LAK on r²SCAN geometries run on amorphous In-Ga-Zn-O (In:Ga:Zn = 10:1:1), O atom (bonded to 3 In; 2.82 Å from the defect) at an O vacancy (charge 0; the missing O was bonded to 4 In; nearest metals In at 1.5 Å, In at 1.9 Å, In at 2.4 Å, In at 2.6 Å and In at 3.7 Å) (remark: such values missed their lab check; a learned potential made the glass; includes a lasting rearrangement of the glass) finished: ¹⁷O quadrupolar coupling constant C_Q = 3.70 MHz
r²SCAN+rVV10 run on HBr adsorbed on bare Ge(111), with adatoms and rest atoms (2×2), coverage 0.60 per nm², reacted: split into Br (on Ge) and H (on Ge), 1 Br-H bond opened (remark: this method missed its lab check; other products may be lower) finished: reactive chemisorption energy, gas-phase reference (negative = exothermic) = -1.86 eV